DFT results

formula & space group & case & method & remark & result \\
\hline
baddeleyite (O$_2$Zr) & - & $\mathrm{Nb_{Zr}}$-$\mathrm{Y_{Zr}}$ complex, charge +1, spin 1/2, about C1 symmetry, nucleus: Zr with 7 O at 2.07 to 2.19 Å, 2.19 Å from the atom with the most spin & r²SCAN on HSE06 geometries & the isotropic part is numerically unsure by about 3 MHz; the isotropic part lacks core polarization; in a test radical the isotropic part was over 25% off the all-electron value & isotropic hyperfine parameter a for zirconium-91 9.32 MHz \\
GaN(10$\bar{1}$0) fully covered with Ga–NH$_2$ and N–H groups (one adsorbate per top-layer Ga or N) & - & band of the rock of NH2 bonded to Ga and Hf (one mode per cell) at the reacting site after the step N-H* + HfCl4 → N-HfCl3* + HCl, supercell cross-section 1.0 nm² & rev-vdW-DF2 & the product may have lower forms & band position (harmonic approximation) 580 1/cm \\
SiH$_3$(ads) on Si-terminated t-WSi$_2$(112) (W precoverage = 18.5 nm⁻²) & - & cell cross-section 1.24 nm^2 & rev-vdW-DF2 & an adsorbed state may be short-lived; the layer is metastable & shortest interfacial Si–W bond, adsorbate Si to surface W 2.44 Å; shortest interfacial H–W bond, adsorbate H to surface W 1.88 Å; longest intra-adsorbate Si-H bond length 1.72 Å \\
amorphous 2:1:3 indium-gallium-zinc oxide & - & In atom (bonded to 6 O at 2.08 to 2.30 Å), defect-free quenched configuration #6 & r2SCAN & such values missed their lab check, which had only other elements; a learned potential made the glass & nuclear quadrupole interaction constant C_Q(¹¹⁵In) -247 MHz; asymmetry parameter of the nuclear quadrupole interaction 0.45 \\
beta-Ga$_2$O$_3$ & - & $\mathrm{S_{O}}$-$\mathrm{V_{O}}$ complex, O sites: CN = 3 to Ga, d$_{avg}$ = 1.91 Å, and CN = 3 to Ga, d$_{avg}$ = 1.91 Å, M = 1 μB (q = +1), 0 μB (q = 0), metastable at q = 0 & HISS & one charge is never the lowest (negative U); the host also self-traps holes; such values missed their lab check & vertical transition energy for radiative hole capture, initial charge state 0 1.70 eV; vertical valence-band-to-defect transition energy, initial charge +1 5.13 eV \\
CTa & Fm$\bar{3}$m, #225 & $\mathrm{In_{C}}$ center & r2SCAN & not checked against measurements & defect formation energy of dissolved In, carbon chemical potential from diamond, In from its bulk 8.62 eV \\
glassy GeSe$_2$ & - & reaction Ge-Se + H2S → Ge-SH + H-Se of one molecule with one Ge-Se bond, at one 2.39 Å bond picked as typical, with the attacked Ge bonded to 4 Se, and the leaving Se to 1 Se and 1 Ge at an angle of 102° to the bond & r²SCAN+rVV10 & a learned potential made the glass; the highest of 3 saddles; includes a lasting rearrangement of the glass & ZPE correction to the barrier measured from the separated reactants (free gas and empty glass) 0.02 eV \\
Al-on-Si substitution near the SiO$_2$/polar Al$_{0.25}$Ga$_{0.75}$N interfaces & - & depth 1.9 Å in a-SiO$_2$ from interface 2 with the N face (000$\bar{1}$) of Al$_{0.25}$Ga$_{0.75}$N, site with 1 N and 3 O neighbours & HISS & one site in one model; the same calculation in HSE06 missed its lab check & ε(0/-1) − E$_{VBM}$, Al$_{0.25}$Ga$_{0.75}$N 1.81 eV \\